* underdense amorphous InGaZnO4 of density 5.53 g/cm³, O atom (bonded to 3 In and 1 Zn at 1.96 to 2.30 Å), quenched structure 2, no defects: LAK on r²SCAN geometries (remark: such values missed their lab check; a learned potential made the glass) quadrupole coupling C_Q of ¹⁷O -1.57 MHz